Q: What does LAK + Landauer transport give for Cl at the Σ13 (431)[-111] symmetric tilt grain boundary in bcc Mo (interstitial, 3.95 solute atoms per nm²) (remark: the same calculation in r2SCAN missed its lab check on pure metals' clean boundaries; may not be converged)?
A: The additional specific resistance due to the solute is 0.317 fΩ m², the resistance-area product is 1.18 fΩ m², the average electron reflection coefficient is 57.3 % and the area-normalised Landauer conductance, G/A is 0.4859 ×10¹⁵ S/m².